Calculated properties

Formula	Case	Functional	Remark	log10(k_rev/s⁻¹) at 400 °C
bare (100) face of TiN	reaction MoOCl4 → MoOCl3* + Cl* at a full inhibitor layer of butanal (bound by butanal → C4H7O* + ½ H2; 5.6 per nm²), less one molecule per cell,, 1.78 nm² surface unit cell, gas-phase pressure of 10 Pa	transition-state theory on r2SCAN+rVV10	not checked against measurements; from a constrained structure, not a true saddle; other bonds change too; with estimated vibrations	12.0